1. CaHgPb (P63mc): r²SCAN+rVV10 G 24 GPa, elastic modulus (E) 61 GPa